DFT (r2SCAN) gives a tetragonal intermetallic HfBiZn(1 1 0) slab (P4/mmm) (slab thickness = 4.6 Å) (remark: doubtful: the cells may differ in a second way, such as a distortion that only some of them made, so their differences needn't come from the stated change) a density of states within about 0.2 eV of the Fermi energy of 0.277 states/eV per atom.